amorphous InGaZnO4 with 6.9 OH per nm², O atom (in ClMoO2; bonded to Mo; accepting an H bond from O; one of 2 alike) of reacted MoO2Cl2 (split into ClMoO2 (on O) and Cl (on Ga)), coverage 0.86 per nm²; HSE06 ΔSCF on r2SCAN+rVV10 geometries (remark: its lab check passed, but had no case like this; one small patch, and a learned potential made the glass; the surface is metastable, as it has a lower form; other products may be lower); O 1s BE (vs. E_vac of the adsorbate-free surface, one-point calibration to experiment) 536.12 eV; O 1s core-level shift with respect to the substrate line 1.59 eV
Si(100)-2×1 surface saturated with H–Si–Si–OH dimers, all oriented the same way within a row, O atom (bonded to C and Hf; accepting an H bond from O; one of 4 alike) of intact adsorbed Hf(OMe)4, adsorbate coverage of 0.85 per nm²; r2SCAN ΔSCF on r2SCAN+rVV10 geometries (remark: its lab check passed, but had no case like this); O 1s BE (vs. E_vac of the adsorbate-free surface, one-point calibration to experiment) 535.94 eV